isolated Ca⁰–Zn⁰ atom pair, lowest electronic state identified by scalar-relativistic r2SCAN => relative energy E_rel of the second-lowest vs. the lowest electronic configuration found at 1.6 Å 0.47 eV, relative energy E_rel of the second-lowest vs. the lowest electronic configuration found at 1.8 Å 0.10 eV, relative energy E_rel of the second-lowest vs. the lowest electronic configuration found at 2 Å 0.26 eV, relative energy E_rel of the second-lowest vs. the lowest electronic configuration found at 2.2 Å 0.57 eV, relative energy E_rel of the second-lowest vs. the lowest electronic configuration found at 2.4 Å 0.23 eV, relative energy E_rel of the second-lowest vs. the lowest electronic configuration found at 2.6 Å 0.06 eV
isolated In⁰–La⁰ atom pair, lowest electronic state identified by scalar-relativistic r2SCAN => relative energy E_rel of the second-lowest vs. the lowest electronic configuration found at 1.2 Å 0.86 eV, relative energy E_rel of the second-lowest vs. the lowest electronic configuration found at 1.3 Å 0.49 eV, relative energy E_rel of the second-lowest vs. the lowest electronic configuration found at 1.4 Å 0.25 eV, relative energy E_rel of the second-lowest vs. the lowest electronic configuration found at 1.5 Å 0.24 eV, relative energy E_rel of the second-lowest vs. the lowest electronic configuration found at 1.6 Å 0.40 eV, relative energy E_rel of the second-lowest vs. the lowest electronic configuration found at 1.8 Å 0.52 eV
isolated Nb⁰–W⁰ atom pair, lowest electronic state identified by scalar-relativistic r2SCAN => relative energy E_rel of the second-lowest vs. the lowest electronic configuration found at 0.8 Å 0.90 eV, relative energy E_rel of the second-lowest vs. the lowest electronic configuration found at 1.8 Å 0.19 eV, relative energy E_rel of the second-lowest vs. the lowest electronic configuration found at 2 Å 0.05 eV
isolated Fe⁰–Cu⁰ atom pair, lowest electronic state identified by scalar-relativistic r2SCAN => relative energy E_rel of the second-lowest vs. the lowest electronic configuration found at 0.3 Å 0.45 eV, relative energy E_rel of the second-lowest vs. the lowest electronic configuration found at 0.35 Å 0.91 eV, relative energy E_rel of the second-lowest vs. the lowest electronic configuration found at 0.4 Å 0.44 eV, relative energy E_rel of the second-lowest vs. the lowest electronic configuration found at 0.45 Å 0.40 eV, relative energy E_rel of the second-lowest vs. the lowest electronic configuration found at 0.5 Å 0.02 eV, relative energy E_rel of the second-lowest vs. the lowest electronic configuration found at 0.6 Å 0.48 eV
isolated Y⁰–Ta⁰ atom pair, lowest electronic state identified by scalar-relativistic r2SCAN => relative energy E_rel of the second-lowest vs. the lowest electronic configuration found at 1.5 Å 0.54 eV, relative energy E_rel of the second-lowest vs. the lowest electronic configuration found at 1.6 Å 0.52 eV, relative energy E_rel of the second-lowest vs. the lowest electronic configuration found at 1.8 Å 0.24 eV, relative energy E_rel of the second-lowest vs. the lowest electronic configuration found at 2 Å 0.07 eV, relative energy E_rel of the second-lowest vs. the lowest electronic configuration found at 2.2 Å 0.40 eV
an isolated pair of neutral Be and Xe atoms, lowest electronic state found by scalar-relativistic r2SCAN => relative energy E_rel of the second-lowest vs. the lowest electronic configuration found at 0.15 Å 0.65 eV, relative energy E_rel of the second-lowest vs. the lowest electronic configuration found at 0.2 Å 0.71 eV, relative energy E_rel of the second-lowest vs. the lowest electronic configuration found at 0.3 Å 0.93 eV, relative energy E_rel of the second-lowest vs. the lowest electronic configuration found at 0.35 Å 0.32 eV, relative energy E_rel of the second-lowest vs. the lowest electronic configuration found at 0.45 Å 0.06 eV, relative energy E_rel of the second-lowest vs. the lowest electronic configuration found at 0.5 Å 0.38 eV
isolated Sr⁰–Cs⁰ atom pair, lowest electronic state identified by scalar-relativistic r2SCAN => relative energy E_rel of the second-lowest vs. the lowest electronic configuration found at 2 Å 0.04 eV, relative energy E_rel of the second-lowest vs. the lowest electronic configuration found at 2.2 Å 0.27 eV, relative energy E_rel of the second-lowest vs. the lowest electronic configuration found at 2.4 Å 0.43 eV, relative energy E_rel of the second-lowest vs. the lowest electronic configuration found at 2.6 Å 0.48 eV, relative energy E_rel of the second-lowest vs. the lowest electronic configuration found at 2.8 Å 0.49 eV, relative energy E_rel of the second-lowest vs. the lowest electronic configuration found at 3 Å 0.47 eV
isolated Co⁰–Cs⁰ atom pair, lowest electronic state identified by scalar-relativistic r2SCAN => relative energy E_rel of the second-lowest vs. the lowest electronic configuration found at 2 Å 0.98 eV, relative energy E_rel of the second-lowest vs. the lowest electronic configuration found at 2.2 Å 0.58 eV, relative energy E_rel of the second-lowest vs. the lowest electronic configuration found at 2.4 Å 0.25 eV
an isolated pair of neutral Fe and Cs atoms, lowest electronic state found by scalar-relativistic r2SCAN => relative energy E_rel of the second-lowest vs. the lowest electronic configuration found at 0.35 Å 0.39 eV, relative energy E_rel of the second-lowest vs. the lowest electronic configuration found at 0.4 Å 0.88 eV, relative energy E_rel of the second-lowest vs. the lowest electronic configuration found at 0.45 Å 0.58 eV, relative energy E_rel of the second-lowest vs. the lowest electronic configuration found at 0.5 Å 0.64 eV, relative energy E_rel of the second-lowest vs. the lowest electronic configuration found at 0.6 Å 0.79 eV, relative energy E_rel of the second-lowest vs. the lowest electronic configuration found at 1.2 Å 0.12 eV
isolated Ta⁰–Ir⁰ atom pair, lowest electronic state identified by scalar-relativistic r2SCAN => relative energy E_rel of the second-lowest vs. the lowest electronic configuration found at 1 Å 0.54 eV, relative energy E_rel of the second-lowest vs. the lowest electronic configuration found at 1.1 Å 0.33 eV, relative energy E_rel of the second-lowest vs. the lowest electronic configuration found at 1.2 Å 0.03 eV, relative energy E_rel of the second-lowest vs. the lowest electronic configuration found at 1.3 Å 0.07 eV, relative energy E_rel of the second-lowest vs. the lowest electronic configuration found at 1.4 Å 0.06 eV, relative energy E_rel of the second-lowest vs. the lowest electronic configuration found at 1.5 Å 0.03 eV
isolated Na⁰–Nb⁰ atom pair, lowest electronic state identified by scalar-relativistic r2SCAN => relative energy E_rel of the second-lowest vs. the lowest electronic configuration found at 0.7 Å 0.90 eV, relative energy E_rel of the second-lowest vs. the lowest electronic configuration found at 1.1 Å 0.12 eV, relative energy E_rel of the second-lowest vs. the lowest electronic configuration found at 1.6 Å 0.94 eV, relative energy E_rel of the second-lowest vs. the lowest electronic configuration found at 1.8 Å 0.16 eV, relative energy E_rel of the second-lowest vs. the lowest electronic configuration found at 2 Å 0.22 eV, relative energy E_rel of the second-lowest vs. the lowest electronic configuration found at 2.2 Å 0.16 eV
isolated V⁰–Br⁰ atom pair, lowest electronic state identified by scalar-relativistic r2SCAN => relative energy E_rel of the second-lowest vs. the lowest electronic configuration found at 1.1 Å 0.58 eV, relative energy E_rel of the second-lowest vs. the lowest electronic configuration found at 1.2 Å 0.12 eV, relative energy E_rel of the second-lowest vs. the lowest electronic configuration found at 1.3 Å 0.34 eV, relative energy E_rel of the second-lowest vs. the lowest electronic configuration found at 1.4 Å 0.21 eV, relative energy E_rel of the second-lowest vs. the lowest electronic configuration found at 1.5 Å 0.01 eV, relative energy E_rel of the second-lowest vs. the lowest electronic configuration found at 1.6 Å 0.27 eV
isolated Si⁰–Ti⁰ atom pair, lowest electronic state identified by scalar-relativistic r2SCAN => relative energy E_rel of the second-lowest vs. the lowest electronic configuration found at 0.15 Å 0.39 eV, relative energy E_rel of the second-lowest vs. the lowest electronic configuration found at 0.2 Å 0.16 eV, relative energy E_rel of the second-lowest vs. the lowest electronic configuration found at 0.25 Å 0.60 eV, relative energy E_rel of the second-lowest vs. the lowest electronic configuration found at 0.3 Å 0.85 eV, relative energy E_rel of the second-lowest vs. the lowest electronic configuration found at 0.7 Å 0.60 eV, relative energy E_rel of the second-lowest vs. the lowest electronic configuration found at 0.8 Å 0.02 eV
an isolated pair of neutral Co and As atoms, lowest electronic state found by scalar-relativistic r2SCAN => relative energy E_rel of the second-lowest vs. the lowest electronic configuration found at 1.3 Å 0.32 eV, relative energy E_rel of the second-lowest vs. the lowest electronic configuration found at 1.4 Å 0.44 eV, relative energy E_rel of the second-lowest vs. the lowest electronic configuration found at 1.5 Å 0.20 eV, relative energy E_rel of the second-lowest vs. the lowest electronic configuration found at 1.6 Å 0.05 eV, relative energy E_rel of the second-lowest vs. the lowest electronic configuration found at 1.8 Å 0.06 eV, relative energy E_rel of the second-lowest vs. the lowest electronic configuration found at 2 Å 0.03 eV
isolated Mn⁰–Cs⁰ atom pair, lowest electronic state identified by scalar-relativistic r2SCAN => relative energy E_rel of the second-lowest vs. the lowest electronic configuration found at 3.25 Å 0.11 eV
an isolated pair of neutral N and Ru atoms, lowest electronic state found by scalar-relativistic r2SCAN => relative energy E_rel of the second-lowest vs. the lowest electronic configuration found at 0.15 Å 0.32 eV, relative energy E_rel of the second-lowest vs. the lowest electronic configuration found at 0.2 Å 0.38 eV, relative energy E_rel of the second-lowest vs. the lowest electronic configuration found at 0.25 Å 0.46 eV, relative energy E_rel of the second-lowest vs. the lowest electronic configuration found at 0.3 Å 0.32 eV, relative energy E_rel of the second-lowest vs. the lowest electronic configuration found at 0.35 Å 0.08 eV, relative energy E_rel of the second-lowest vs. the lowest electronic configuration found at 0.4 Å 0.19 eV
isolated Ne⁰–Ba⁰ atom pair, lowest electronic state identified by scalar-relativistic r2SCAN => relative energy E_rel of the second-lowest vs. the lowest electronic configuration found at 0.45 Å 0.12 eV, relative energy E_rel of the second-lowest vs. the lowest electronic configuration found at 0.5 Å 0.76 eV, relative energy E_rel of the second-lowest vs. the lowest electronic configuration found at 0.6 Å 0.04 eV, relative energy E_rel of the second-lowest vs. the lowest electronic configuration found at 0.7 Å 0.46 eV, relative energy E_rel of the second-lowest vs. the lowest electronic configuration found at 0.8 Å 0.24 eV, relative energy E_rel of the second-lowest vs. the lowest electronic configuration found at 0.9 Å 0.10 eV
an isolated pair of neutral Ar and Sc atoms, lowest electronic state found by scalar-relativistic r2SCAN => relative energy E_rel of the second-lowest vs. the lowest electronic configuration found at 1.6 Å 0.16 eV, relative energy E_rel of the second-lowest vs. the lowest electronic configuration found at 1.8 Å 0.14 eV, relative energy E_rel of the second-lowest vs. the lowest electronic configuration found at 2 Å 0.17 eV, relative energy E_rel of the second-lowest vs. the lowest electronic configuration found at 2.2 Å 0.04 eV, relative energy E_rel of the second-lowest vs. the lowest electronic configuration found at 2.4 Å 0.01 eV, relative energy E_rel of the second-lowest vs. the lowest electronic configuration found at 2.6 Å 0.05 eV
an isolated pair of neutral Fe and Te atoms, lowest electronic state found by scalar-relativistic r2SCAN => relative energy E_rel of the second-lowest vs. the lowest electronic configuration found at 0.35 Å 0.28 eV, relative energy E_rel of the second-lowest vs. the lowest electronic configuration found at 0.45 Å 0.77 eV, relative energy E_rel of the second-lowest vs. the lowest electronic configuration found at 0.5 Å 0.71 eV, relative energy E_rel of the second-lowest vs. the lowest electronic configuration found at 0.6 Å 0.99 eV, relative energy E_rel of the second-lowest vs. the lowest electronic configuration found at 0.7 Å 0.42 eV, relative energy E_rel of the second-lowest vs. the lowest electronic configuration found at 0.8 Å 0.78 eV
isolated As⁰–Nb⁰ atom pair, lowest electronic state identified by scalar-relativistic r2SCAN => relative energy E_rel of the second-lowest vs. the lowest electronic configuration found at 1.2 Å 0.20 eV, relative energy E_rel of the second-lowest vs. the lowest electronic configuration found at 1.3 Å 0.69 eV, relative energy E_rel of the second-lowest vs. the lowest electronic configuration found at 1.5 Å 0.47 eV, relative energy E_rel of the second-lowest vs. the lowest electronic configuration found at 1.6 Å 0.10 eV, relative energy E_rel of the second-lowest vs. the lowest electronic configuration found at 1.8 Å 0.24 eV, relative energy E_rel of the second-lowest vs. the lowest electronic configuration found at 2 Å 0.26 eV
an isolated pair of neutral Al and Hf atoms, lowest electronic state found by scalar-relativistic r2SCAN => relative energy E_rel of the second-lowest vs. the lowest electronic configuration found at 0.9 Å 0.47 eV, relative energy E_rel of the second-lowest vs. the lowest electronic configuration found at 1 Å 0.26 eV, relative energy E_rel of the second-lowest vs. the lowest electronic configuration found at 1.1 Å 0.05 eV, relative energy E_rel of the second-lowest vs. the lowest electronic configuration found at 1.2 Å 0.29 eV, relative energy E_rel of the second-lowest vs. the lowest electronic configuration found at 1.3 Å 0.15 eV, relative energy E_rel of the second-lowest vs. the lowest electronic configuration found at 1.4 Å 0.47 eV
isolated Cl⁰–Rh⁰ atom pair, lowest electronic state identified by scalar-relativistic r2SCAN => relative energy E_rel of the second-lowest vs. the lowest electronic configuration found at 0.25 Å 0.05 eV, relative energy E_rel of the second-lowest vs. the lowest electronic configuration found at 0.3 Å 0.19 eV, relative energy E_rel of the second-lowest vs. the lowest electronic configuration found at 0.35 Å 0.11 eV, relative energy E_rel of the second-lowest vs. the lowest electronic configuration found at 0.9 Å 0.37 eV, relative energy E_rel of the second-lowest vs. the lowest electronic configuration found at 1 Å 0.29 eV, relative energy E_rel of the second-lowest vs. the lowest electronic configuration found at 1.1 Å 0.10 eV
an isolated pair of neutral F and Zr atoms, lowest electronic state found by scalar-relativistic r2SCAN => relative energy E_rel of the second-lowest vs. the lowest electronic configuration found at 0.5 Å 0.60 eV, relative energy E_rel of the second-lowest vs. the lowest electronic configuration found at 0.7 Å 0.01 eV, relative energy E_rel of the second-lowest vs. the lowest electronic configuration found at 0.8 Å 0.76 eV, relative energy E_rel of the second-lowest vs. the lowest electronic configuration found at 0.9 Å 0.80 eV, relative energy E_rel of the second-lowest vs. the lowest electronic configuration found at 1 Å 0.75 eV, relative energy E_rel of the second-lowest vs. the lowest electronic configuration found at 1.1 Å 0.35 eV
isolated Zr⁰–Sn⁰ atom pair, lowest electronic state identified by scalar-relativistic r2SCAN => relative energy E_rel of the second-lowest vs. the lowest electronic configuration found at 0.8 Å 0.48 eV, relative energy E_rel of the second-lowest vs. the lowest electronic configuration found at 0.9 Å 0.43 eV, relative energy E_rel of the second-lowest vs. the lowest electronic configuration found at 1 Å 0.49 eV, relative energy E_rel of the second-lowest vs. the lowest electronic configuration found at 1.1 Å 0.78 eV, relative energy E_rel of the second-lowest vs. the lowest electronic configuration found at 1.2 Å 0.80 eV, relative energy E_rel of the second-lowest vs. the lowest electronic configuration found at 1.3 Å 0.75 eV
isolated B⁰–I⁰ atom pair, lowest electronic state identified by scalar-relativistic r2SCAN => relative energy E_rel of the second-lowest vs. the lowest electronic configuration found at 1 Å 0.22 eV, relative energy E_rel of the second-lowest vs. the lowest electronic configuration found at 1.1 Å 0.29 eV, relative energy E_rel of the second-lowest vs. the lowest electronic configuration found at 1.2 Å 0.60 eV, relative energy E_rel of the second-lowest vs. the lowest electronic configuration found at 1.3 Å 0.76 eV, relative energy E_rel of the second-lowest vs. the lowest electronic configuration found at 1.4 Å 0.84 eV, relative energy E_rel of the second-lowest vs. the lowest electronic configuration found at 1.5 Å 0.89 eV
isolated Al⁰–Au⁰ atom pair, lowest electronic state identified by scalar-relativistic r2SCAN => relative energy E_rel of the second-lowest vs. the lowest electronic configuration found at 1.5 Å 0.90 eV
isolated Y⁰–La⁰ atom pair, lowest electronic state identified by scalar-relativistic r2SCAN => relative energy E_rel of the second-lowest vs. the lowest electronic configuration found at 0.45 Å 0.51 eV, relative energy E_rel of the second-lowest vs. the lowest electronic configuration found at 0.5 Å 0.91 eV, relative energy E_rel of the second-lowest vs. the lowest electronic configuration found at 0.6 Å 0.95 eV, relative energy E_rel of the second-lowest vs. the lowest electronic configuration found at 0.7 Å 0.24 eV, relative energy E_rel of the second-lowest vs. the lowest electronic configuration found at 0.9 Å 0.20 eV, relative energy E_rel of the second-lowest vs. the lowest electronic configuration found at 1 Å 0.19 eV
isolated O⁰–Mo⁰ atom pair, lowest electronic state identified by scalar-relativistic r2SCAN => relative energy E_rel of the second-lowest vs. the lowest electronic configuration found at 1.3 Å 0.02 eV, relative energy E_rel of the second-lowest vs. the lowest electronic configuration found at 1.4 Å 0.04 eV, relative energy E_rel of the second-lowest vs. the lowest electronic configuration found at 1.5 Å 0.07 eV
an isolated pair of neutral Si and Fe atoms, lowest electronic state found by scalar-relativistic r2SCAN => relative energy E_rel of the second-lowest vs. the lowest electronic configuration found at 0.25 Å 0.34 eV, relative energy E_rel of the second-lowest vs. the lowest electronic configuration found at 0.5 Å 0.70 eV, relative energy E_rel of the second-lowest vs. the lowest electronic configuration found at 0.7 Å 0.96 eV, relative energy E_rel of the second-lowest vs. the lowest electronic configuration found at 0.8 Å 0.48 eV, relative energy E_rel of the second-lowest vs. the lowest electronic configuration found at 0.9 Å 0.15 eV, relative energy E_rel of the second-lowest vs. the lowest electronic configuration found at 1 Å 0.71 eV
an isolated pair of neutral K and Pt atoms, lowest electronic state found by scalar-relativistic r2SCAN => relative energy E_rel of the second-lowest vs. the lowest electronic configuration found at 0.3 Å 0.62 eV, relative energy E_rel of the second-lowest vs. the lowest electronic configuration found at 0.35 Å 0.30 eV, relative energy E_rel of the second-lowest vs. the lowest electronic configuration found at 0.4 Å 0.33 eV, relative energy E_rel of the second-lowest vs. the lowest electronic configuration found at 0.45 Å 0.96 eV, relative energy E_rel of the second-lowest vs. the lowest electronic configuration found at 0.5 Å 0.53 eV, relative energy E_rel of the second-lowest vs. the lowest electronic configuration found at 0.6 Å 0.28 eV
isolated neutral Tl–Tl atom pair, lowest electronic state identified by scalar-relativistic r2SCAN => relative energy E_rel of the second-lowest vs. the lowest electronic configuration found at 0.6 Å 0.83 eV, relative energy E_rel of the second-lowest vs. the lowest electronic configuration found at 1.2 Å 0.56 eV, relative energy E_rel of the second-lowest vs. the lowest electronic configuration found at 1.3 Å 0.38 eV, relative energy E_rel of the second-lowest vs. the lowest electronic configuration found at 1.4 Å 0.86 eV, relative energy E_rel of the second-lowest vs. the lowest electronic configuration found at 1.8 Å 0.92 eV, relative energy E_rel of the second-lowest vs. the lowest electronic configuration found at 2 Å 0.85 eV
an isolated pair of neutral W and Pb atoms, lowest electronic state found by scalar-relativistic r2SCAN => relative energy E_rel of the second-lowest vs. the lowest electronic configuration found at 2.4 Å 0.37 eV, relative energy E_rel of the second-lowest vs. the lowest electronic configuration found at 2.6 Å 0.61 eV